DFT results

At the r2SCAN level, MgNb₂B₆ (P6/mmm) shows a formation energy of -0.63 eV per atom.

At the r2SCAN level, Sr₃Mg₂In₉ (Immm) shows a formation energy of -0.44 eV per atom.

According to vdW-DF-cx, GeMoO2 (Cmce) has a formation energy of -1.14 eV per atom.

At the r2SCAN level, Co₂NbSi (Fm-3m) shows a formation energy of -0.36 eV per atom.